crystal	case	theory	remark	result
InGaZnO<sub>4</sub> in the amorphous state	O atom (neighbours In at 2.13 Å (which has 5 O), Ga at 2.17 Å (5 O), In at 2.21 Å (5 O), In at 2.25 Å (6 O); 2.35 Å from the defect) at an O vacancy (charge +2; the missing O was bonded to 3 In and 1 Zn; nearest metals In at 2.2 Å, In at 2.4 Å, Zn at 2.5 Å, In at 2.5 Å and Zn at 3.1 Å)	LAK ΔSCF on r2SCAN geometries	not checked against measurements; a learned potential made the glass; without the cell's charged background, about 0.2 eV higher per unit of positive charge	O 1s BE shift vs. mean O BE of the defect-free film 0.34 eV
alpha-quartz silica	H at an interstitial site (H<sub>i</sub>), charge -1, atom: O with 2 Si at 1.58 to 1.75 Å, 3.3 Å from the defect	HSE06 ΔSCF on r2SCAN geometries	such values missed their lab check	O 1s BE shift vs. pristine crystal -2.48 eV